Calculated properties

[DFT (r2SCAN)] MoSn₈Pt₇S₈ (space group P1): shear modulus μ = 58 GPa, Young's modulus (Y) = 150 GPa
[DFT (r2SCAN)] Hf₃MgN₄ (space group I4/mmm), (100) surface (remark: on (100), C next to Hf, H to N): E_ads(dissociated CH₄, adjacent fragments, r2SCAN) = 0.69 eV